Relaxed structures from a DFT study of a regular Ge-Si bond near the interface of SiO2 on Ge(001)

They can include metastable forms and reference structures, such as a clean host or a free molecule. Learned potentials proposed many of the starting structures, and made any amorphous part.

A periodic cell (Ge96H4O71Si30, charge +2), relaxed in r2SCAN:
201
Lattice="11.3532 0 0 0 11.3532 0 -0.0758 -0.4005 28.642" pbc="T T T"
H 10.257 9.01 0.019
Ge 9.517 10.344 0.114
O 0.137 5.639 0.323
O 6.187 10.726 0.405
Ge 6.893 6.93 0.83
Ge 10.356 4.382 0.859
Ge 3.704 3.66 0.996
Ge 6.929 1.077 1.099
Ge 2.017 1.854 1.061
Ge 1.213 6.788 1.119
Ge 4.564 9.909 1.102
Ge 8.555 5.564 2.092
Ge 2.959 -0.02 2.338
Ge 0.106 2.739 2.312
Ge 5.517 2.685 2.33
Ge 8.691 11.17 2.328
Ge 2.801 5.433 2.422
Ge 11.315 8.447 2.375
Ge 5.626 8.217 2.464
Ge 7.136 4.12 3.57
Ge 10.035 1.303 3.716
Ge 9.91 6.954 3.693
Ge 7.167 9.729 3.716
Ge 1.489 9.816 3.685
Ge 4.192 6.853 3.834
Ge 4.31 1.259 3.894
Ge 1.395 4.103 3.875
Ge 8.525 2.705 5.078
Ge 5.727 5.46 5.14
Ge 11.32 5.544 5.202
Ge 2.824 8.347 5.193
Ge 8.537 8.328 5.18
Ge 0.078 11.221 5.151
Ge 5.756 11.152 5.19
Ge 2.848 2.678 5.256
Ge 9.976 9.778 6.546
Ge 1.43 1.264 6.63
Ge 7.143 1.279 6.557
Ge 4.296 4.097 6.604
Ge 9.898 4.113 6.571
Ge 7.097 6.917 6.571
Ge 1.385 6.962 6.61
Ge 4.272 9.764 6.58
Ge -0.01 2.701 7.988
Ge 5.703 2.663 8.017
Ge 2.851 5.525 7.999
Ge 8.502 5.515 8.016
Ge 5.678 8.327 7.986
Ge -0.013 8.378 8.041
Ge 2.854 11.184 8.013
Ge 8.547 11.198 7.97
Ge 4.263 1.249 9.424
Ge 9.935 1.28 9.382
Ge 1.421 4.103 9.412
Ge 7.096 4.104 9.434
Ge 4.257 6.945 9.411
Ge 9.912 6.939 9.441
Ge 1.418 9.796 9.439
Ge 7.09 9.776 9.374
Ge -0.016 -0.105 10.821
Ge 2.833 2.662 10.843
Ge 8.521 2.659 10.821
Ge 0.005 5.518 10.842
Ge 5.662 5.521 10.838
Ge 2.851 8.369 10.824
Ge 8.474 8.373 10.841
Ge 5.676 11.168 10.832
Ge 7.098 1.238 12.223
Ge 4.262 4.084 12.236
Ge 9.947 4.053 12.233
Ge 1.435 6.967 12.22
Ge 9.874 9.861 12.201
Ge 1.391 1.266 12.285
Ge 7.041 6.964 12.27
Ge 4.245 9.772 12.272
Ge -0.011 8.477 13.53
Ge 5.701 2.643 13.636
Ge 2.849 5.514 13.625
Ge 8.492 5.478 13.578
Ge 2.787 -0.192 13.692
Ge 8.458 -0.147 13.728
Ge -0.024 2.66 13.748
Ge 5.617 8.365 13.754
Ge 9.957 6.963 14.805
Ge 4.209 1.267 15.022
Ge 7.135 4.053 15.037
Ge 1.377 4.192 15.081
Ge 4.171 6.935 15.148
Ge 1.388 9.732 15.14
Ge 9.874 1.245 15.188
Ge 7.034 9.782 15.184
Ge 0.389 6.144 16.216
Ge 3.077 2.982 16.326
Ge 8.738 8.409 16.305
Ge 5.537 5.297 16.375
Ge 2.249 7.817 16.393
Ge 5.564 -0.084 16.51
Ge 8.829 3.032 16.484
Ge 11.041 10.881 16.528
H 9.932 4.074 16.64
O 10.032 9.468 16.828
O 4.279 4.162 16.871
O 6.549 1.088 17.384
O 10.808 5.969 17.722
O 4.577 10.414 17.722
O 6.466 5.681 17.846
O 8.346 7.585 17.806
O 2.475 2.329 17.861
H 2.531 8.151 17.85
O 5.812 8.138 18.05
O 11.25 -0.031 18.23
O 8.373 2.7 18.166
Si 6.975 7.086 18.488
Si 6.994 1.999 18.653
O 1.169 4.432 18.762
Si 5.133 9.373 18.84
O 5.896 3.105 19.027
Si 2.227 3.282 19.147
Si 0.058 5.529 19.159
O 8.825 10.645 19.254
Si 10.433 10.727 19.509
O 3.55 4.071 19.599
O 3.933 8.773 19.718
O 0.699 6.848 19.843
O 6.268 10.037 19.761
O 10.849 9.211 19.88
O 7.168 1.129 19.994
O 10.289 4.876 20.101
O 7.246 7.052 20.102
Si 5.028 3.833 20.156
Si 7.532 10.926 20.186
O 1.723 2.389 20.394
O 5.548 5.287 20.57
O 10.753 0.369 20.742
Si 0.366 8.169 20.717
Si 3.28 8.43 21.149
O 1.743 8.911 21.13
O 9.462 2.619 21.248
Si 6.853 5.934 21.228
O 8.007 4.816 21.345
Si 9.503 4.233 21.35
O 3.282 6.826 21.427
O 4.981 2.996 21.542
O 7.838 10.634 21.738
O 1.643 4.569 21.826
Si 10.389 1.442 21.885
Si 1.603 2.919 21.925
O 11.005 7.669 22.09
O 4.09 9.3 22.237
Si 2.624 5.739 22.442
O 0.321 2.172 22.532
O 10.267 4.608 22.737
O 6.497 6.466 22.736
O 2.821 2.506 22.894
Si 4.206 3.34 22.925
Si 8.155 0.048 23.125
O 9.649 0.642 23.088
O 3.849 4.915 23.131
O 7.167 1.308 23.352
O 4.799 0.249 23.478
O 1.731 6.618 23.47
Si 0.314 7.413 23.55
Si 4.256 10.09 23.624
O 5.133 2.811 24.123
Si 5.777 1.333 24.161
Si 9.895 5.154 24.204
O 8.307 5.351 24.213
O 0.544 8.852 24.237
Si 7.039 6.319 24.269
O 7.901 10.328 24.311
O 2.834 10.195 24.361
O 10.656 6.551 24.461
O 5.374 9.285 24.469
O 7.487 7.784 24.783
Si 6.896 9.262 24.978
Si 1.618 9.566 25.184
O 10.228 4.139 25.43
O 6.109 5.658 25.456
O 6.066 1.032 25.741
O 8.313 2.43 26.081
O 0.863 10.714 26.05
O 2.238 8.462 26.207
Si 9.219 3.678 26.603
O 6.811 9.615 26.56
Si 6.887 2.01 26.729
Si 6.551 4.938 26.853
O 6.046 3.388 26.962
O 8.183 4.893 27.009
Si 0.738 -0.381 27.636
Si 2.39 8.5 27.801
O 1.589 0.936 28.039
O 9.97 3.204 27.954
O 10.563 -0.18 28.147
O 7.216 1.248 28.125
Si 7.239 9.463 28.065
H 3.96 3.638 28.207
O 5.95 5.696 28.17
O 3.917 8.926 28.188
O 2.062 7.058 28.422
O 1.375 9.65 28.395
O 7.418 7.954 28.574

A periodic cell (Ge96H4O71Si30, charge +1, net moment 1 μB), relaxed in r2SCAN:
201
Lattice="11.3532 0 0 0 11.3532 0 -0.0758 -0.4005 28.642" pbc="T T T"
O 11.314 11.051 0.15
O 0.274 5.705 0.259
O 5.768 10.81 0.255
Ge 10.444 4.491 0.82
Ge 6.862 6.983 0.822
Ge 10.166 9.827 0.771
Ge 6.844 0.939 1.003
Ge 2.05 1.923 1.097
Ge 3.8 3.643 1.065
Ge 1.456 6.753 1.091
Ge 4.78 10.293 1.847
Ge 8.591 5.63 2.051
Ge 8.602 11.077 2.212
Ge 5.583 2.603 2.349
Ge 0.085 2.775 2.285
Ge 0.098 8.406 2.275
Ge 2.808 0.107 2.545
Ge 2.85 5.375 2.481
Ge 5.58 8.14 2.534
Ge 7.151 4.14 3.544
Ge 9.954 1.276 3.615
Ge 9.957 6.991 3.657
Ge 7.147 9.71 3.733
Ge 1.436 9.815 3.757
Ge 1.377 4.088 3.907
Ge 4.159 6.82 3.935
Ge 4.297 1.341 4.009
Ge 8.53 2.712 5.042
Ge -0.007 11.239 5.136
Ge 5.746 5.457 5.165
Ge 11.303 5.577 5.173
Ge 8.587 8.347 5.174
Ge 2.796 8.378 5.226
Ge 5.751 11.166 5.209
Ge 2.834 2.747 5.334
Ge 9.905 4.118 6.548
Ge 1.401 1.263 6.62
Ge 7.145 1.3 6.562
Ge 7.136 6.926 6.565
Ge 1.366 6.971 6.631
Ge 4.276 9.77 6.6
Ge 9.959 9.803 6.589
Ge 4.303 4.139 6.667
Ge -0.016 2.717 7.978
Ge 5.7 2.674 8.028
Ge 8.512 5.514 8.007
Ge 2.844 5.568 8.02
Ge 5.695 8.338 7.976
Ge 2.833 11.191 8.005
Ge 8.533 11.224 7.987
Ge -0.018 8.393 8.054
Ge 4.251 1.254 9.424
Ge 9.935 1.303 9.389
Ge 1.419 4.116 9.414
Ge 7.101 4.115 9.441
Ge 9.908 6.945 9.447
Ge 4.266 6.974 9.423
Ge 7.084 9.79 9.386
Ge 1.417 9.808 9.451
Ge -0.019 -0.086 10.817
Ge 2.828 2.675 10.836
Ge 8.519 2.675 10.823
Ge 0.003 5.529 10.842
Ge 5.663 5.538 10.832
Ge 2.858 8.392 10.828
Ge 8.47 8.386 10.837
Ge 5.661 11.18 10.829
Ge 7.091 1.25 12.221
Ge 4.262 4.098 12.23
Ge 9.943 4.065 12.239
Ge 1.436 6.984 12.216
Ge 9.874 9.874 12.2
Ge 1.391 1.281 12.287
Ge 7.04 6.976 12.273
Ge 4.244 9.79 12.286
Ge -0.008 8.494 13.518
Ge 5.699 2.663 13.628
Ge 2.847 5.527 13.61
Ge 8.49 5.494 13.575
Ge 2.781 -0.176 13.692
Ge 8.449 -0.135 13.716
Ge -0.027 2.672 13.742
Ge 5.616 8.379 13.751
Ge 9.954 6.985 14.798
Ge 4.207 1.287 15.018
Ge 7.131 4.073 15.041
Ge 1.373 4.209 15.071
Ge 4.165 6.948 15.138
Ge 1.381 9.75 15.141
Ge 9.87 1.251 15.184
Ge 7.029 9.798 15.189
Ge 0.388 6.163 16.198
Ge 3.072 3.002 16.305
Ge 8.733 8.423 16.296
Ge 5.524 5.314 16.366
Ge 2.243 7.83 16.378
Ge 5.558 -0.063 16.504
Ge 8.826 3.039 16.473
Ge 11.03 10.886 16.523
H 9.93 4.08 16.634
O 4.27 4.176 16.874
O 10.025 9.473 16.851
O 6.541 1.1 17.398
O 10.813 6.003 17.715
O 4.564 10.452 17.731
O 2.459 2.353 17.843
O 8.329 7.585 17.791
H 2.519 8.152 17.841
O 6.42 5.711 17.857
O 5.807 8.185 18.053
O 11.235 -0.026 18.233
O 8.383 2.703 18.164
Si 6.955 7.112 18.479
Si 7.001 2.016 18.654
O 1.172 4.467 18.768
Si 5.119 9.41 18.845
O 5.916 3.138 19.027
Si 2.222 3.302 19.129
Si 0.045 5.551 19.15
O 8.797 10.657 19.254
Si 10.406 10.74 19.503
O 3.55 4.077 19.594
O 3.924 8.804 19.727
O 6.239 10.071 19.787
O 0.659 6.862 19.876
O 10.807 9.226 19.903
O 7.166 1.155 20.006
Si 5.031 3.851 20.15
O 10.267 4.881 20.072
O 7.223 7.081 20.097
Si 7.515 10.949 20.197
O 1.711 2.399 20.369
O 5.531 5.305 20.593
O 10.72 0.388 20.736
Si 0.337 8.193 20.735
Si 3.254 8.453 21.146
O 1.72 8.939 21.117
O 9.435 2.643 21.244
Si 6.839 5.968 21.227
Si 9.485 4.257 21.33
O 7.994 4.85 21.339
O 3.258 6.847 21.41
O 4.979 2.996 21.527
O 7.835 10.647 21.748
O 1.633 4.579 21.797
Si 10.366 1.467 21.874
Si 1.59 2.93 21.898
O 11.001 7.72 22.132
O 4.032 9.314 22.262
Si 2.615 5.743 22.415
O 0.304 2.195 22.509
O 10.261 4.639 22.708
O 6.501 6.52 22.734
O 2.806 2.516 22.868
Si 4.194 3.347 22.901
Si 8.145 0.071 23.131
O 9.633 0.68 23.089
O 3.843 4.923 23.098
O 7.136 1.318 23.333
O 4.762 0.257 23.485
O 1.724 6.598 23.46
Si 0.321 7.409 23.575
Si 4.25 10.089 23.648
O 5.108 2.821 24.108
Si 5.75 1.344 24.15
Si 9.886 5.158 24.184
O 8.301 5.377 24.189
Si 7.049 6.366 24.265
O 0.605 8.805 24.323
O 7.914 10.371 24.34
O 5.409 9.285 24.432
O 10.656 6.543 24.471
O 2.876 10.162 24.48
O 7.516 7.82 24.799
Si 6.915 9.298 25.002
Si 1.719 9.41 25.298
O 10.215 4.119 25.385
O 6.115 5.708 25.449
O 6.053 1.044 25.722
O 8.325 2.421 26.098
O 2.422 8.226 26.172
O 0.982 10.439 26.312
Si 9.229 3.682 26.589
O 6.773 9.656 26.581
Si 6.877 2.018 26.714
Si 6.561 4.953 26.831
O 6.046 3.41 26.899
O 8.193 4.903 26.97
Si 2.961 8.264 27.691
O 4.59 8.421 27.694
O 10.021 3.272 27.934
Si 6.045 9.098 27.883
Si 1.219 10.721 27.883
O 1.83 0.851 28.091
O 7.164 1.275 28.112
O 5.973 5.695 28.155
H 9.507 8.735 28.188
H 4.008 3.652 28.274
O 2.298 9.583 28.401
O 2.521 6.942 28.49
O 7.123 8.137 28.613

A periodic cell (Ge96H4O71Si30, charge +1, net moment 1 μB), relaxed in r2SCAN:
201
Lattice="11.3532 0 0 0 11.3532 0 -0.0758 -0.4005 28.642" pbc="T T T"
O 7.648 8.561 0.035
O 0.158 5.65 0.345
O 6.112 10.802 0.371
Ge 6.988 7.076 0.829
Ge 10.064 9.878 0.816
Ge 10.37 4.398 0.867
Ge 6.933 1.087 1.122
Ge 2.047 1.847 1.112
Ge 3.763 3.622 1.051
Ge 1.331 6.717 1.129
Ge 4.588 9.909 1.14
Ge 8.58 5.61 2.087
Ge 0.114 2.748 2.324
Ge 0.099 8.449 2.313
Ge 2.99 -0.015 2.384
Ge 5.558 2.658 2.392
Ge 2.856 5.398 2.449
Ge 8.652 11.187 2.365
Ge 5.684 8.263 2.513
Ge 7.158 4.157 3.587
Ge 10.024 1.326 3.732
Ge 9.951 7.006 3.665
Ge 1.536 9.833 3.728
Ge 4.231 6.863 3.846
Ge 7.173 9.78 3.791
Ge 1.407 4.106 3.901
Ge 4.328 1.264 3.954
Ge 8.551 2.749 5.095
Ge 0.078 11.235 5.149
Ge 5.752 5.487 5.156
Ge 11.324 5.592 5.175
Ge 2.859 8.371 5.2
Ge 8.58 8.361 5.18
Ge 2.852 2.692 5.279
Ge 5.762 11.176 5.256
Ge 1.436 1.27 6.645
Ge 7.168 1.315 6.585
Ge 4.315 4.116 6.621
Ge 9.929 4.154 6.58
Ge 7.137 6.942 6.578
Ge 1.408 6.979 6.613
Ge 4.288 9.77 6.622
Ge 9.998 9.8 6.574
Ge 0.004 2.729 7.988
Ge 5.716 2.69 8.029
Ge 2.862 5.548 7.997
Ge 8.526 5.543 8.024
Ge 5.71 8.347 7.997
Ge 0.014 8.392 8.046
Ge 2.857 11.196 8.028
Ge 8.569 11.224 7.982
Ge 4.275 1.264 9.434
Ge 9.955 1.308 9.394
Ge 1.439 4.124 9.423
Ge 7.115 4.128 9.444
Ge 4.276 6.962 9.416
Ge 7.112 9.797 9.392
Ge 9.933 6.962 9.456
Ge 1.429 9.812 9.458
Ge -0.005 -0.082 10.826
Ge 2.842 2.678 10.845
Ge 8.531 2.68 10.823
Ge 0.018 5.535 10.85
Ge 5.675 5.542 10.837
Ge 2.869 8.386 10.825
Ge 8.494 8.397 10.849
Ge 5.685 11.187 10.835
Ge 7.109 1.256 12.23
Ge 4.274 4.102 12.238
Ge 9.953 4.069 12.244
Ge 1.448 6.992 12.225
Ge 9.888 9.886 12.216
Ge 1.403 1.284 12.297
Ge 7.054 6.98 12.274
Ge 4.254 9.792 12.282
Ge 0.008 8.506 13.53
Ge 5.71 2.663 13.632
Ge 2.854 5.529 13.615
Ge 8.497 5.497 13.581
Ge 2.791 -0.177 13.702
Ge 8.461 -0.127 13.732
Ge -0.021 2.673 13.749
Ge 5.624 8.379 13.747
Ge 9.965 6.991 14.796
Ge 4.218 1.29 15.026
Ge 7.133 4.074 15.047
Ge 1.379 4.21 15.076
Ge 4.169 6.952 15.139
Ge 9.877 1.262 15.205
Ge 1.386 9.76 15.168
Ge 7.032 9.795 15.185
Ge 0.39 6.16 16.202
Ge 3.074 3.003 16.315
Ge 8.741 8.428 16.289
Ge 5.518 5.313 16.365
Ge 2.247 7.827 16.387
Ge 5.563 -0.073 16.506
Ge 8.822 3.046 16.492
Ge 11.029 10.901 16.557
H 9.919 4.091 16.66
O 4.252 4.196 16.894
O 10.014 9.491 16.86
O 6.569 1.074 17.397
O 10.802 5.992 17.711
O 4.571 10.45 17.739
O 2.454 2.337 17.846
O 6.433 5.714 17.841
O 8.344 7.58 17.779
H 2.531 8.135 17.851
O 5.829 8.195 18.057
O 8.368 2.708 18.182
O 11.199 -0.019 18.275
Si 6.97 7.11 18.467
Si 6.989 2.004 18.656
O 1.186 4.473 18.739
Si 5.118 9.404 18.854
O 5.877 3.108 19.004
Si 2.194 3.282 19.131
Si 0.036 5.528 19.142
O 8.767 10.653 19.314
Si 10.378 10.722 19.542
O 3.523 4.018 19.649
O 3.91 8.775 19.705
O 6.21 10.067 19.828
O 0.635 6.835 19.882
O 10.768 9.192 19.891
O 7.134 1.159 20.019
O 10.275 4.82 20.056
O 7.245 7.062 20.082
Si 5.025 3.826 20.151
Si 7.478 10.957 20.243
O 1.618 2.403 20.359
O 5.524 5.299 20.527
Si 0.31 8.173 20.727
O 10.711 0.33 20.803
Si 3.227 8.465 21.128
O 1.69 8.934 21.079
Si 6.837 5.932 21.185
O 9.431 2.599 21.259
Si 9.479 4.215 21.317
O 7.985 4.806 21.297
O 3.241 6.863 21.43
O 5.036 3.014 21.555
O 1.606 4.578 21.811
O 7.77 10.686 21.806
Si 10.355 1.433 21.92
Si 1.56 2.927 21.895
O 10.987 7.71 22.132
O 3.976 9.395 22.207
Si 2.593 5.746 22.421
O 0.297 2.173 22.543
O 10.248 4.616 22.695
O 6.478 6.461 22.689
O 2.815 2.502 22.809
Si 4.191 3.347 22.898
O 9.6 0.672 23.142
O 3.823 4.92 23.091
Si 8.097 0.094 23.196
O 7.118 1.359 23.43
O 1.708 6.6 23.473
O 4.767 0.259 23.561
Si 0.3 7.404 23.58
Si 4.206 10.102 23.628
O 5.055 2.833 24.147
Si 5.722 1.369 24.235
Si 9.873 5.135 24.172
O 8.285 5.337 24.164
Si 7.049 6.348 24.211
O 0.563 8.804 24.327
O 5.349 9.216 24.343
O 2.815 10.195 24.432
O 7.818 10.394 24.4
O 10.632 6.526 24.461
O 7.542 7.82 24.656
Si 6.837 9.232 24.948
Si 1.651 9.492 25.279
O 10.205 4.108 25.385
O 6.122 5.76 25.431
O 5.997 1.118 25.826
O 8.263 2.478 26.113
O 2.372 8.38 26.224
O 0.863 10.554 26.225
O 6.585 9.409 26.535
Si 9.211 3.709 26.597
Si 6.827 2.127 26.781
Si 6.582 5.066 26.836
O 6.025 3.537 26.953
O 8.214 4.966 26.968
Si 2.575 8.339 27.815
Si 0.877 10.797 27.821
O 9.975 3.247 27.942
Si 7.146 9.562 28.004
H 8.299 10.465 27.969
O 1.662 0.828 28.107
O 6.043 5.901 28.128
O 7.122 1.442 28.21
O 4.092 8.74 28.245
H 4.023 3.613 28.266
O 2.184 6.892 28.379
O 1.633 9.498 28.49
O 10.8 10.838 28.582

A periodic cell (Ge96H4O71Si30, charge +2), relaxed in r2SCAN:
201
Lattice="11.3532 0 0 0 11.3532 0 -0.0758 -0.4005 28.642" pbc="T T T"
O 7.3 8.555 0.018
O 0.269 5.7 0.23
O 5.668 10.735 0.268
O 0.277 10.88 0.357
Ge 10.414 4.503 0.785
Ge 6.845 7.001 0.846
Ge 10.232 9.803 0.769
Ge 6.807 0.918 0.973
Ge 3.811 3.653 1.083
Ge 1.46 6.708 1.087
Ge 2.057 1.957 1.169
Ge 4.195 10.097 1.351
Ge 8.57 5.634 2.055
Ge 8.603 11.072 2.157
Ge 5.591 2.598 2.348
Ge 0.039 2.796 2.262
Ge 0.087 8.354 2.288
Ge 5.435 8.214 2.442
Ge 2.845 5.36 2.502
Ge 2.807 0.186 2.675
Ge 7.156 4.135 3.542
Ge 9.927 1.281 3.594
Ge 7.076 9.73 3.65
Ge 9.935 6.962 3.668
Ge 1.413 9.804 3.765
Ge 1.352 4.071 3.9
Ge 4.133 6.845 3.918
Ge 4.374 1.355 4.055
Ge 8.519 2.709 5.044
Ge 5.729 5.467 5.135
Ge 8.505 8.346 5.11
Ge 11.311 11.237 5.121
Ge 11.289 5.559 5.188
Ge 2.772 8.375 5.236
Ge 5.771 11.147 5.234
Ge 2.82 2.729 5.326
Ge 9.896 9.802 6.547
Ge 1.38 1.25 6.612
Ge 7.144 1.306 6.574
Ge 4.279 4.15 6.647
Ge 9.89 4.109 6.559
Ge 7.107 6.925 6.554
Ge 1.343 6.968 6.636
Ge 4.257 9.765 6.601
Ge 5.679 2.684 8.015
Ge 11.326 2.711 7.979
Ge 8.494 5.519 8
Ge 2.824 5.568 8.019
Ge 5.675 8.335 7.977
Ge 11.288 8.397 8.026
Ge 2.814 11.19 8.002
Ge 8.521 11.225 7.993
Ge 4.231 1.261 9.416
Ge 9.925 1.301 9.394
Ge 1.403 4.114 9.415
Ge 7.08 4.121 9.434
Ge 9.886 6.95 9.443
Ge 4.247 6.972 9.425
Ge 1.383 9.806 9.434
Ge 7.066 9.79 9.384
Ge 11.321 -0.086 10.82
Ge 2.813 2.679 10.837
Ge 8.501 2.68 10.815
Ge -0.014 5.533 10.835
Ge 5.646 5.541 10.834
Ge 2.829 8.394 10.816
Ge 8.453 8.39 10.837
Ge 5.643 11.186 10.821
Ge 7.074 1.256 12.217
Ge 4.247 4.101 12.233
Ge 9.925 4.071 12.234
Ge 1.417 6.987 12.214
Ge 9.858 9.878 12.201
Ge 1.377 1.285 12.288
Ge 7.025 6.981 12.273
Ge 4.221 9.796 12.275
Ge -0.024 8.497 13.518
Ge 5.686 2.667 13.629
Ge 2.833 5.535 13.609
Ge 8.477 5.5 13.574
Ge 2.769 -0.169 13.69
Ge 8.437 -0.125 13.714
Ge 11.313 2.681 13.739
Ge 5.6 8.389 13.743
Ge 9.94 6.99 14.803
Ge 4.192 1.293 15.02
Ge 7.121 4.077 15.039
Ge 1.358 4.22 15.072
Ge 4.157 6.955 15.134
Ge 1.369 9.757 15.136
Ge 9.859 1.262 15.185
Ge 7.014 9.808 15.181
Ge 0.381 6.178 16.203
Ge 3.057 3.012 16.305
Ge 8.717 8.435 16.293
Ge 5.516 5.32 16.364
Ge 2.239 7.841 16.374
Ge 5.55 -0.052 16.504
Ge 8.819 3.052 16.476
Ge 11.022 10.894 16.52
H 9.92 4.098 16.634
O 10.013 9.483 16.839
O 4.259 4.185 16.866
O 6.538 1.114 17.388
O 10.819 6.05 17.728
O 4.564 10.464 17.735
O 2.439 2.373 17.843
O 8.307 7.61 17.792
H 2.514 8.165 17.837
O 6.42 5.715 17.851
O 5.772 8.175 18.061
O 11.244 -0.027 18.228
O 8.377 2.712 18.165
Si 6.939 7.119 18.479
Si 6.994 2.023 18.65
O 1.165 4.495 18.777
Si 5.114 9.42 18.848
O 5.911 3.147 19.025
Si 2.212 3.325 19.13
Si 0.04 5.58 19.162
O 8.809 10.674 19.252
Si 10.416 10.755 19.506
O 3.545 4.093 19.59
O 3.914 8.844 19.745
O 6.255 10.064 19.777
O 0.647 6.875 19.922
O 10.815 9.244 19.923
O 7.156 1.157 19.999
Si 5.024 3.861 20.145
O 10.246 4.902 20.06
O 7.216 7.087 20.096
Si 7.521 10.954 20.189
O 1.703 2.422 20.372
O 5.523 5.314 20.598
O 10.733 0.409 20.732
Si 0.338 8.217 20.768
O 9.432 2.656 21.233
Si 6.832 5.978 21.228
Si 3.257 8.463 21.159
O 1.725 8.953 21.157
Si 9.475 4.27 21.318
O 7.981 4.856 21.347
O 3.261 6.854 21.401
O 4.97 3.005 21.522
O 7.839 10.652 21.744
O 1.628 4.599 21.807
Si 10.369 1.487 21.866
Si 1.585 2.949 21.901
O 11 7.771 22.178
O 4.05 9.286 22.298
Si 2.619 5.758 22.413
O 0.299 2.218 22.514
O 10.256 4.656 22.693
O 6.504 6.538 22.738
O 2.801 2.534 22.872
Si 4.189 3.362 22.895
Si 8.153 0.083 23.12
O 9.634 0.702 23.082
O 3.845 4.939 23.1
O 7.128 1.316 23.327
O 4.741 0.266 23.47
O 1.741 6.626 23.465
Si 0.328 7.412 23.602
Si 4.27 10.091 23.661
Si 5.737 1.351 24.129
O 5.107 2.832 24.1
Si 9.887 5.152 24.174
O 8.305 5.389 24.197
Si 7.056 6.38 24.265
O 7.948 10.386 24.34
O 0.616 8.779 24.419
O 10.674 6.523 24.489
O 5.435 9.33 24.481
O 2.904 10.138 24.52
O 7.524 7.832 24.813
Si 6.955 9.321 25.012
Si 1.788 9.341 25.336
O 10.207 4.09 25.361
O 6.122 5.725 25.457
O 6.025 1.044 25.705
O 8.308 2.401 26.1
O 2.525 8.132 26.16
O 1.136 10.295 26.48
Si 9.223 3.663 26.566
O 6.854 9.68 26.607
Si 6.848 2.018 26.693
Si 6.573 4.959 26.828
O 6.04 3.419 26.9
O 8.203 4.891 26.964
Si 3.144 8.085 27.625
O 4.761 8.246 27.615
O 10.021 3.253 27.913
Si 6.143 9.067 27.885
Si 1.446 10.644 28.007
O 7.105 1.244 28.087
H 9.661 8.87 28.072
O 2.05 0.762 28.191
O 6.005 5.703 28.162
H 4.006 3.643 28.285
O 2.709 9.518 28.448
O 2.587 6.872 28.494
